First-principles data

- FeAlN2 (P-4m2): r²SCAN mean free path above which phonons carry half of the heat at 300 K (Boltzmann transport, r²SCAN) 283.4 nm, proportion of heat-carrying phonon scattering due to four-phonon interactions in an r2SCAN BTE calculation at 300 K 4.6 %, lattice heat conductivity over linear thermal expansivity (λ_lat/α) at 300 K with the r2SCAN functional 34.55 MW/m
- Sn2As5 (P-1): r²SCAN mean free path above which phonons carry half of the heat at 300 K (Boltzmann transport, r²SCAN) 32.8 nm, proportion of heat-carrying phonon scattering due to four-phonon interactions in an r2SCAN BTE calculation at 300 K 14.8 %
- MgScCrS4 (Imma): r²SCAN mean free path above which phonons carry half of the heat at 300 K (Boltzmann transport, r²SCAN) 135.3 nm, proportion of heat-carrying phonon scattering due to four-phonon interactions in an r2SCAN BTE calculation at 300 K 5.6 %
- Mg3Zn3Mn2Mo7ON14 (P3m1): r²SCAN mean free path above which phonons carry half of the heat at 300 K (Boltzmann transport, r²SCAN) 16.1 nm, proportion of heat-carrying phonon scattering due to four-phonon interactions in an r2SCAN BTE calculation at 300 K 12.2 %, lattice thermal conductivity enhancement on isotopic purification at 300 K (r2SCAN) 16.5 %